Computed values

crystal, space group, theory, result
FeMnLaCaO₆, No. 7, r²SCAN+U, electron effective mass 1.50 mₑ
Cd₂Rb₂Se₂S, No. 12, r²SCAN+rVV10, hole effective mass along b 0.48 mₑ; hole effective mass at 19 degrees from the direction perpendicular to the ab plane 3.0 mₑ